Q: What does r2SCAN+rVV10 give for BiLaY [I4/mmm, tetragonal]?
A: The field gradient Vzz (La) is -20.8 ×10²¹ V/m², the field gradient's asymmetry (La) is 0.29, the quadrupole coupling size (La) is 104 MHz, the highest NQR line (La) is 22.0 MHz, the field gradient Vzz (Y) is -3.96 ×10²¹ V/m² and the field gradient's asymmetry (Y) is 0.00.

Q: What does r2SCAN + spin-orbit coupling give for C4H8Cl3GaO [P21/m, monoclinic]?
A: The r2SCAN gap with the coupling is 5.61 eV.

Q: What does DFT-r2SCAN give for BiF6Gd [Amm2, orthorhombic]?
A: The field gradient Vzz (Gd) is 12.0 ×10²¹ V/m², the field gradient's asymmetry (Gd) is 0.42, the quadrupole coupling size (Gd) is 367 MHz, the highest NQR line (Gd) is 189 MHz, the field gradient Vzz (Bi) is 1.24 ×10²¹ V/m² and the field gradient's asymmetry (Bi) is 0.50.

Task: estimate the r2SCAN+U result for AlF6Fe [R-3, rhombohedral].
Answer: field gradient Vzz (Fe) -0.42 ×10²¹ V/m², field gradient's asymmetry (Fe) 0.00, field gradient Vzz (Al) -0.082 ×10²¹ V/m², field gradient's asymmetry (Al) 0.00, quadrupole coupling size (Al) 0.292 MHz and highest NQR line (Al) 0.087 MHz

Task: estimate the DFT-r2SCAN result for Cu2GeHgS3Te [Cm, monoclinic].
Answer: electrons per atom (filled shells, Ge 4p) 2.2, electrons per atom (filled shells, Te 5s) 1.8, band centre from the valence band top (filled shells, Te 5s) -11.70 eV, electrons per atom (filled shells, Te 5p) 4.5, band centre from the valence band top (filled shells, Te 5p) -3.14 eV and electrons per atom (filled shells, S 3p) 4.8

Task: estimate the r2SCAN+rVV10 result for C9H14ClN3O3 [P21].
Answer: energy above hull 179 meV/atom, cohesive energy 4.57 eV/atom and density 1.58 g/cm³

Q: What does r2SCAN+rVV10 give for Cl6K2Th [P21/c, monoclinic]?
A: The band centre from the valence band top (filled shells, Cl 3p) is -0.86 eV.

Q: What does r2SCAN+U give for K2MnU3O11 [R-3c]?
A: The mean Bader basin volume (K) is 19.0 Å³, the mean Bader basin volume (Mn) is 10.2 Å³, the mean Bader basin volume (U) is 14.0 Å³ and the mean Bader basin volume (O) is 14.5 Å³.

Task: estimate the r2SCAN + spin-orbit coupling result for NaBe2GaCl6 [C2/c].
Answer: valence spin splitting 0.00 meV, valence spin splitting coefficient α 0.00 eV Å, conduction spin splitting 0.00 meV and conduction spin splitting coefficient α 0.00 eV Å

Task: estimate the DFT-r2SCAN result for AgIrO6Pt [P-31c, trigonal].
Answer: net moment 0.00 μB/atom

Q: What does DFT-HSE06 give for PbAsF5 [P1]?
A: The computed band gap is 5.71 eV.

Q: What does r2SCAN+rVV10 give for HgP [R-3m, rhombohedral]?
A: The volume is 23.0 Å³/atom.

Q: What does DFT-r2SCAN give for Al2Cu4La [I4/mmm, tetragonal]?
A: The mean Bader charge (La) is 1.40 e, the mean Bader charge (Cu) is -0.75 e and the mean Bader charge (Al) is 0.80 e.

Task: estimate the DFT-r2SCAN result for In2IrLa [Cmcm, orthorhombic].
Answer: permittivity at 633 nm (ε1) 4.9 and permittivity at 633 nm (ε2) 19

Q: What does r2SCAN+rVV10 give for Cl6LiOsRb [P312, trigonal]?
A: The mean Bader basin volume (Rb) is 28.5 Å³, the mean Bader basin volume (Li) is 3.5 Å³, the mean Bader basin volume (Os) is 13.8 Å³ and the mean Bader basin volume (Cl) is 30.5 Å³.

Task: estimate the DFT-r2SCAN result for AuBaPdSn2 [P4/nmm, tetragonal].
Answer: states at the Fermi level 0.48 per eV per atom

Q: What does DFT-r2SCAN give for Ca2MgV2O8·2H2O [P-1]?
A: The volume is 10.5 Å³/atom.

Task: estimate the r2SCAN+rVV10 result for Cl6Pb2Pd [P21/c, monoclinic].
Answer: field gradient Vzz (Pb) 9.44 ×10²¹ V/m² and field gradient's asymmetry (Pb) 0.55

Q: What does DFT-r2SCAN give for Tl2Zn(SeO4)2·6H2O [P21/c]?
A: The energy above hull is 0.0 meV/atom, the cohesive energy is 3.56 eV/atom, the density is 4.06 g/cm³ and the formation energy with spin-orbit coupling is -1.015 eV/atom.

Task: estimate the DFT-r2SCAN result for Cu4Si4Tm3 [Immm, orthorhombic].
Answer: mean Bader basin volume (Tm) 14.6 Å³, mean Bader basin volume (Cu) 14.0 Å³ and mean Bader basin volume (Si) 19.3 Å³

Task: estimate the r2SCAN+rVV10 result for Fr3PaTe8 [I-42m, tetragonal].
Answer: volume 45.3 Å³/atom

Q: What does DFT-r2SCAN give for NdPtSb [P63mc, hexagonal]?
A: The shear modulus is 38.9 GPa, the Young's modulus is 103 GPa, the Poisson ratio is 0.32, the density is 10.5 g/cm³, the hydrostatic bulk modulus is 87.0 GPa and the universal anisotropy index is 0.47.

Q: What does DFT-r2SCAN give for Pt4Sc5Si6 [Immm, orthorhombic]?
A: The interband ε2 (3 eV) is 17 and the interband ε2 (5 eV) is 9.7.

Q: What does DFT-HSE06 give for I8In2Mn [C2/m, monoclinic]?
A: The computed least direct gap is 2.57 eV and the computed band gap with spin-orbit coupling is 2.32 eV.